Simulation summary

PBEsol run on Hf2CGe in R3m finished: room-temperature resistivity = 21 uOhm cm
PBEsol run on Ga4InN5 in R3m (remark: doubtful) finished: static dielectric constant = 12
AM05 run on In2Pd2MgBa in P-3m1 finished: electronic DOS in a window of about ±0.2 eV centered on the Fermi energy = 0.511 states/eV per atom
HSE06 run on LaS2 in C2/m finished: ρ_calc = 4.342 g/cc, avg. NN distance r_NN = 2.610 Å, a = 8.148 Å, cell parameter along the b axis = 5.062 Å, lattice constant c = 7.612 Å, lattice parameter β (conventional cell) = 98.43 degrees [experimental value: LaS2 (cubic): density 4.9 g/cm³ (theoretical density)]
HSE06 run on CdZn3Be2Se2Te4 in C2, under uniaxial strain of +2% in the [100] direction (remark: without LO-TO splitting) finished: highest Γ-point phonon frequency = 461 cm⁻¹
HISS run on LiZn2GaSe4 in I-42m finished: bulk modulus B = 55 GPa
MEAM (force field) run on Pt2Mo-type Ni2V, -1.6% (001) biaxial strain (remark: doubtful: it relaxed to a cell whose proportions differ from the given one's by over 8%; without LO-TO splitting) finished: highest Γ-point phonon frequency = 383 cm⁻¹
HSE06 run on VMo2C in P6_3/mmc, using the Ti2VC cell parameters finished: net magnetization = 0.3 μ_B/atom
LDA run on Pt9CdIn2 in P-3m1 finished: electronic DOS in a window of about ±0.4 eV centered on the Fermi energy = 0.726 states/eV per atom, mixing energy relative to Pt3In and Pt3Cd in the Pm-3m structure = 0.077 meV per atom
PBEsol run on CuInSe2 in R3m finished: formation enthalpy = -0.4 eV/atom [experimental value: CuInSe2 (I-42d): formation enthalpy -200 kJ/mol]
PBEsol run on VSi2 in Cmcm, using the TiSi2 cell parameters finished: electronic DOS in a window of about ±0.2 eV centered on the Fermi energy = 0.612 states/eV per atom
MACE-MPA-0 (machine-learned potential) run on TaYN2O in Ima2 finished: frequency of the lowest Γ-point optical mode (negative values denote imaginary frequencies) = 72.34 cm⁻¹